Computed values

crystal & space group & case & theory & remark & result \\
\hline
InAl3B2P6 & P3m1 & neutral Al vacancy (site 2 of 3), 36-atom cell, from the pure elements & SevenNet-0+D3(BJ) (machine-learned potential) & - & E_form 2.21 eV \\
Ta₂NbVO₁₀ & Amm2 & - & HSE06 & - & calculated largest spacing between adjacent energy levels near the Fermi level 3.480 eV; calculated E_gap (HOMO-LUMO) 3.480 eV \\
quaternary Heusler MnRhCoSn(110) slab & - & film thickness 4.3 Å & r²SCAN & - & net spin moment 1.48 μB/atom \\
V₄Ni₅ & I4/mmm & point defect Co_Ni (next to 8 Ni and 4 V), 1 out of 15 & HISS & - & density of electronic states g(E) within roughly 0.4 eV on either side of the Fermi level 0.642 states/eV per atom \\
K₆O₂Se(11-20) slab & P-31m & film thickness 3.4 Å & MACE-MPA-0 (machine-learned potential) & - & surface energy per unit area 0.26 J m⁻² \\
K2LiAlP2 & Ibam & Cd substituting for Li, 1 in 4 & r²SCAN & - & a-axis lattice constant 6.261 Å; unit cell dimension b 14.74 Å; cell parameter along the c axis 6.142 Å; avg. dopant–NN distance (4 neighbors) 2.718 Å; relative change in volume per atom 2.714 % \\
Pt8Cu & I4/mmm & - & HISS & - & density of electronic states g(E) within roughly 0.4 eV on either side of the Fermi level 0.639 states/eV per atom \\
EuPd₃(111) slab & Pm-3m & film thickness 7.1 Å & PBEsol & - & net spin moment 1.60 μB/atom \\
Mo3Ir & Pm-3n & Rh substituting for Ir, 1 in 8 & LDA & doubtful: it includes the strain energy of another functional's geometry & substitutional energy 0.33 eV \\
SrNi2Si & Pmmn & (100) surface, 6.0 Å film & r²SCAN & - & work function 3.34 eV \\
Ba₃Mg₆Pt₃Ag₂Au & Fmm2 & - & r²SCAN & - & density of electronic states g(E) within roughly 0.4 eV on either side of the Fermi level 0.421 states/eV per atom; max. Γ phonon freq. (computed cell) 276.3 1/cm; mixing energy relative to BaMg₂PtAu and BaMg₂PtAg in the I4mm structure 0.231 meV per atom \\
Ta2VSi2 & P4/mbm & - & r²SCAN & - & V/N 14.8 A^3/atom \\
HfS₂ & R-3m & 2D form, 2 layers thick & HSE06+D3 & - & mean nearest-neighbour (NN) spacing 2.534 Å; vertical height h between the lowest and highest atoms 9.072 Å; average interlayer spacing 6.204 Å \\
Pt3B2 & R-3c & N substituting for B, 1 in 16 & MS0 & doubtful: it includes the strain energy of another functional's geometry & substitutional energy 4.42 eV \\
VIrCoGa & F-43m & point defect Va_Ir⁰, 32-atom simulation cell, with respect to the elemental phases & MACE-MPA-0 (machine-learned potential) & - & E_form 1.10 eV \\
skutterudite YRu₄P₁₂ & - & point defect Sb_P, 1 out of 24 & r2SCAN+SOC & doubtful: the average over energy may be far from the value at the Fermi level itself, and can even change the other way & density of electronic states g(E) within roughly 0.4 eV on either side of the Fermi level 0.167 states/eV per atom \\